Simulation summary

According to HSE, Mg<sub>6</sub>Ga<sub>2</sub>N in Fm-3m has an average volume per atom of 17.7 Å³/atom.
According to HSE06+D3, GaBrI<sub>2</sub> in P-1 (P = 8 GPa) has an average volume per atom of 27.8 Å³/atom.
According to SCAN+rVV10, SrAg<sub>2</sub>PbCl<sub>6</sub> in R-3 (P = 1.5 GPa) has a theoretical E<sub>g</sub> (direct) of 3.790 eV.
At the GGA-PBEsol level, SrCaTiPtO<sub>6</sub> in I-4 (remark: doubtful) shows a conduction-band effective mass of 0.43 m₀.
According to PET-MAD-S 1.6 (machine-learned potential), In<sub>3</sub>NP<sub>2</sub> in P6<sub>3</sub>mc has a formation energy per atom of -0.14 eV atom⁻¹.
At the r²SCAN level, Cs3AuBr2 in I4/mmm shows a volumetric mass density of 4.293 g/cc, an average distance from each atom to its closest neighbor of 3.650 Å, a length of lattice vector a of 5.164 Å, a c lattice constant of 21.92 Å and an average Br-site bond length (6 nearest neighbors) of 3.652 Å.
According to r2SCAN+rVV10, Zn<sub>4</sub>S<sub>2</sub>SeTe in I-42m has an average volume per atom of 22.1 Å³/atom.
At the HSE level, ZrHfMo in I4mm (remark: doubtful: it includes the strain energy of another functional's geometry) shows a formation energy per atom of 0.06 eV atom⁻¹.